Calculated properties

We ran a search for surface states (r²SCAN) on orthorhombic BaSi₂O₅ and found that its theoretical energy by which filled surface states extend into the bandgap is 0.18 eV.